Computed values

crystal & symmetry & functional & result \\
\hline
LiIn2PS2 & I-4m2 & HSE06 & calculated least direct gap 2.16 eV \\
RaZnOSe & Cmcm & HSE06 & calculated least direct gap 2.64 eV; calculated band gap with spin-orbit coupling 2.56 eV; density 7.23 g/cm³; energy above competing phases 46 meV/atom \\